Calculations on HF* on CO-precovered Ru(0001), 3.9 CO nm⁻² (in-plane cell area 1.02 nm²) with rev-vdW-DF2 yield a d(F_ads–Ru_surf), shortest of 2.38 Å and an internal F-H bond length of the adsorbate of 0.98 Å. With rev-vdW-DF2, we obtain for atomic F adsorbed on bare RuO2(110) (coverage 0.85 per nm²) a length of the shortest adsorbate-to-surface F-Ru bond of 1.90 Å.